Task: estimate the PBEsol result for Pca2₁ ZrO2 with 12.5% Ga on cation sites, compensated by vacancies on 3.12% of O sites (epitaxially strained to the (001) plane of the polar phase at 0% biaxial strain, in its own lowest-energy orientation, single Zr28Ga4O62 SQS) (remark: not checked against measurements; the best-oriented polar phase is strongly distorted).
Answer: calculated band gap (counting any defect levels) 3.76 eV

Q: What does r2SCAN ΔSCF on HSE06 geometries give for a Si atom (bonded to 1 H at 1.51 Å, 3 O at 1.66 to 1.76 Å and 1 N at 1.92 Å; bonded to the added H; 2.0 Å into the amorphous SiO2 from the interface at the Si face (0001) of 4H-SiC) at interstitial H (charge -1; 3.1 Å into the amorphous SiO2 from the interface at the Si face (0001) of 4H-SiC) in a stack of nitrided SiO2 on the (0001) and (000-1) faces of 4H-SiC (remark: atoms' shifts narrowly missed their lab check; one small model of the interface; the frozen core made Si's shifts 12% too large in test molecules)?
A: The core-level Si 2p binding-energy shift (relative to the same atom without the defect) is -1.49 eV.

Task: estimate the r2SCAN+rVV10//rev-vdW-DF2 result for the reaction Ru(EtCp)(dmpd)* + O* → Ru(CH3C(CH)CHC(CH2)CH3)(EtCp)* + OH* on Ru(10-15) precovered with 5.9 O per nm² (1.69 nm² cell, dmpd: 2,4-dimethylpentadienyl) (remark: the same calculation in rev-vdW-DF2 missed its lab check on clean surfaces' barriers; the layer rearranges into a higher form than its reference, and a lower one may exist; the barrier may be far too high, as the path may not begin at the reactant's lowest pose; the search may have missed a lower arrangement of the layer).
Answer: activation barrier from the separately adsorbed reactants 1.80 eV

Task: estimate the HISS result for a near-interface Ga dangling bond (three N neighbours) with an extra O, SiO2 on polar-face Al0.25Ga0.75N (within Al0.25Ga0.75N at 0.6 Å from interface 1, formed by SiO2 and the metal-polar (0001) surface of Al0.25Ga0.75N) (remark: one site in one model; a lower structure may be missing; the passivant also bonds to other atoms; the passivant doesn't stay bonded at the defect; the defect moves or rebonds away from this site; the same calculation in HSE06 missed its lab check).
Answer: transition level above valence band of Al0.25Ga0.75N (+1/-1) 1.80 eV

Q: What does PBEsol give for BaTiO3 (perovskite, 8 f.u. cell, 1 Na in place of Ba, 1 Nb in place of Ti) (unstressed R3m structure, one quasi-random configuration, a ≤ b ≤ c in pseudocubic notation) (remark: not checked against measurements)?
A: The lattice constant a is 3.987 Å, the lattice constant b is 3.987 Å, the lattice constant c is 3.987 Å, the volume per formula unit is 63.37 Å³, the mean bond angle at the anions that join octahedra is 172.8 degrees and the largest deviation of a cell angle from 90° is 0.1 degrees.

Q: What does r²SCAN give for an O atom (bonded to 3 In and 1 Zn; 2.26 Å from the defect) at an O vacancy (charge +2; the missing O was bonded to 1 In, 1 Ga and 2 Zn; nearest metals Zn at 2.2 Å, Ga at 2.3 Å, Zn at 2.4 Å, In at 2.6 Å and Zn at 3.4 Å) in amorphous In-Ga-Zn oxide (In:Ga:Zn = 2:1:3) (remark: not checked against measurements; a learned potential made the glass; without the cell's charged background, about 0.2 eV higher per unit of positive charge; with the core hole its sign may differ)?
A: The initial-state O 1s binding-energy shift (relative to its element's mean in the defect-free film) is 0.19 eV and the initial-state O 1s binding-energy shift (relative to the same atom without the defect) is 0.55 eV.

Task: estimate the r2SCAN+rVV10 on r2SCAN geometries result for Li_i in amorphous HfO2 (EF − E_VBM = Eg/2) (remark: not checked against measurements; a learned potential made the glass).
Answer: most stable charge state 1 e

Q: What does r²SCAN give for the vacancy-aluminum pair (VO–AlGe) in hexagonal GeO2 (in the q = +1 charge state) (remark: such values missed their lab check)?
A: The initial-state O 1s binding-energy shift from the perfect crystal (one atom 2.2 Å from the defect's centre) is 1.12 eV, the initial-state O 1s binding-energy shift from the perfect crystal (one atom 2.6 Å from the defect's centre) is -0.71 eV, the initial-state Ge 2p binding-energy shift from the perfect crystal (one atom 2.7 Å from the defect's centre) is 1.49 eV, the initial-state O 1s binding-energy shift from the perfect crystal (one atom 2.8 Å from the defect's centre) is -0.69 eV, the initial-state O 1s binding-energy shift from the perfect crystal (one atom 3.1 Å from the defect's centre) is 0.88 eV and the initial-state O 1s binding-energy shift from the perfect crystal (one atom 3.2 Å from the defect's centre, the lower in value of 2 sorts there) is -0.68 eV.

Q: What does HSE06 ΔSCF on r2SCAN geometries give for the silicon-fluorine pair (SiC–FC) in 4H-SiC (4H polytype, charge -1, on the C site with 4 Si at 1.89 Å, atom: Si with 4 Si at 2.17 to 2.21 Å, part of the defect) (remark: such values missed their lab check; the frozen core may make Si's shifts 10 to 20% too large)?
A: The core-level Si 2p binding-energy shift (relative to the mean over Si's sites in the perfect crystal) is -3.18 eV.

Q: What does LAK on r2SCAN geometries give for a Ga atom (bonded to 4 O; 3.29 Å from the defect) at an O vacancy holding one H (charge +1; as H on metal; the missing O was bonded to 1 In and 2 Ga; nearest metals Ga at 1.6 Å, Ga at 2.0 Å, In at 2.5 Å, Ga at 3.3 Å and Ga at 3.6 Å) in amorphous In-Ga-O with In:Ga = 1:5 (remark: such values missed their lab check; a learned potential made the glass)?
A: The quadrupole coupling C_Q of ⁷¹Ga is -19.5 MHz.

Task: estimate the harmonic transition-state theory on optB88-vdW//rev-vdW-DF2 result for the reaction Rh(CH2CHCHCH2)(Cp)* + O* → Rh(CH2CHCHCH2)* + cyclo[CH(O)CHCHCHCH]* on Rh(100) (remark: the same calculation in rev-vdW-DF2 missed its lab check on barriers; an adsorbate's ring lies on the surface, and has nearly left its metal; only an estimate, as no saddle converged).
Answer: log10 of the forward rate constant in s⁻¹ (200 °C, per site at unit coverages) -3.3, log10 of the forward rate constant in s⁻¹ (300 °C, per site at unit coverages) -0.5 and log10 of the forward rate constant in s⁻¹ (400 °C, per site at unit coverages) 1.6

Q: What does r²SCAN give for an O atom (bonded to 3 In; 3.24 Å from the defect) at interstitial H (charge +1; as a hydroxyl; nearest metals In at 2.3 Å, In at 2.5 Å, In at 2.6 Å, Zn at 2.7 Å and In at 2.8 Å) in a-In–Ga–Zn–O with cation ratio In:Ga:Zn = 3:2:1 (remark: not checked against measurements; a learned potential made the glass; without the cell's charged background, about 0.2 eV higher per unit of positive charge; with the core hole its sign may differ)?
A: The initial-state O 1s binding-energy shift (relative to its element's mean in the defect-free film) is -0.30 eV and the initial-state O 1s binding-energy shift (relative to the same atom without the defect) is 0.15 eV.